monoclinic Al2Ga2P3As (Pm) / DFT (PBEsol) / lattice constant a: 6.743 Å / unit cell dimension b: 3.898 Å / c: 6.744 Å / crystal density: 3.589 g/cm^3 / mean nearest-neighbor separation: 2.371 Å / β (conventional cell): 109.4 deg
Cd6S4SeTe (P3m1) / MS2 (remark: doubtful: it includes the strain energy of another functional's geometry) / ΔH_f: -0.5 eV atom⁻¹
MnZn (Pm-3m), on the lattice of AgZn / r2SCAN meta-GGA / density of states within about 0.2 eV of the Fermi energy: 0.405 states/eV per atom / average Fermi velocity: 7.888 10⁵ m/s / spin polarisation in the vicinity of the Fermi level: -33.17 % / largest atomic spin magnetic moment: 3.944 Bohr magnetons; vs measured: unstrained Mn0.50Zn0.50 (alloy, β1, CsCl type, Pm-3m): ordered moment = 3.4 μB (for Mn, canted, total Mn moment, neutron diffraction)
tetragonal HO (P4_12_12) / SevenNet-l3i5+D3(BJ) (machine-learned potential) / elastic constant C44: 9.95 GPa / Hill-averaged Poisson ratio: 0.208
trigonal ordered Si0.5Sn0.5 (P3m1) / RPBE (remark: doubtful: it includes the strain energy of another functional's geometry) / ΔH_f: 0.2 eV atom⁻¹
monoclinic PtSn3S6Se2 (Cm) / PBE+D3(BJ) / CBM effective mass: 0.59 m₀
orthorhombic Sn2Cs2Br3I3 (Pmmm), under biaxial strain of +1.5% in the (001) plane / DFT (PBE) / mean in-plane stress (negative in compression): 0.616 GPa
cubic PtLaSb (F-43m) / PET-OMat-S (machine-learned potential) (remark: without LO-TO splitting) / top zone-centre optical mode: 147 cm-1
Sr7CaTi8O24 (Pm-3m), +0.5% biaxial strain in the (111) plane / DFT (PBE) / volume per atom: 12 Å³/atom
hexagonal AlBaGe (P-6m2), under biaxial strain of +0.75% in the (0001) plane / DFT (PBE) / lowest zone-center optical phonon frequency (negative if imaginary): 48.91 cm-1
GaN, under uniaxial strain of +0.5% in the [11-20] direction / DFT (PBEsol) / low-frequency dielectric constant: 10; vs measured: unstrained GaN (P63mc): static permittivity = 8.9 (300 K)
ordered GaSe0.5S0.5, free-standing 2D crystal, ε_biax = +1% in plane / DFT (PBE) / mean nearest-neighbor separation: 2.445 Å / thickness d from the bottommost to the topmost atom: 4.718 Å / minimum first-shell coordination distance d_min of Se: 2.485 Å / maximum first-shell Se–neighbour separation r_max: 2.485 Å